Simulation summary

* Cd1 Pb1 Se1 Sn2 Te3 (space group Pmmm, orthorhombic): LDA (remark: doubtful: the cell and its end members may not have kept one structure) E_mix (ref. PbCdSn2Se4 and PbCdSn2Te4, both Pmmm) 14.08 meV per atom